Calculated properties

- AlAsSeZn in P3m1, #156: r2SCAN+rVV10 compression modulus 72 GPa
- BiO₂ in C2/c, #15, (001)-oriented surface: r2SCAN+rVV10 specific surface energy 1.01 J m⁻²
- ZrSnO4 in P2/c: DFT-r2SCAN maximum directional lattice thermal conductivity at room temperature from the Boltzmann transport equation with r2SCAN 14.12 W/mK
- As₂Cd₂CsSe₆Tl in Pmn2₁, #31, temperature: 300: Boltzmann equation in PET-MAD, on a structure that the potential relaxed and DFT didn't Tr(κL)/3 at room temperature (BTE, ML interatomic potential) 0.42 W/mK, largest principal value of the lattice thermal conductivity tensor at room temperature (machine learning interatomic potential, phonon BTE) 0.48 W/mK, phonon thermal conductivity κph in the direction where it is lowest, from the Boltzmann equation with an ML potential at room temperature 0.36 W/mK, ratio of κL along the most conductive direction to that along the least conductive at room temperature (Boltzmann transport, ML interatomic potential) 1.33, MLIP-BTE average κ_lat at room temperature with no isotope scattering 0.42 W/mK, average phonon broadening relative to mode frequency at room temperature from the BTE with a machine-learning force field 4.19 %
- C₅GeSi₄ in I-4, #82, (130)-oriented surface: DFT-r2SCAN specific surface energy 3.37 J m⁻²
- B₄C₄LaY in P4/mbm, #127: DFT-r2SCAN calculated Eg 0.00 eV
- Be2VN3 in Cc: an optimally tuned hybrid (PBE-based) calculated optimally tuned hybrid-functional separation between the lowest direct gap and the fundamental gap 0.29 eV, optimally tuned short-range exact-exchange fraction 16.8 %, position variance ⟨r²⟩ − ⟨r⟩² of the tuning Wannier function 1.58 Å²
- PbTe₂ in Pa-3, #205, temperature: 300: DFT-HSE06 c-axis κl at room temperature obtained by solving the BTE at the HSE06 level 0.46 W/mK
- C₃MoW₃ in P6₃mc, #186: DFT-r2SCAN net spin moment 0.00 μ_B/atom
- Mg₇N₁₆Ti₉ in P-42m, #111: DFT-r2SCAN enthalpy of formation -1.59 eV atom⁻¹
- VReB2 in Amm2: DFT-r2SCAN compression modulus 340 GPa
- AlO₄V in P3₁21, #152: r2SCAN+U crystal density 2.54 g/cm3, E_compound − E_competing phases 31 meV per atom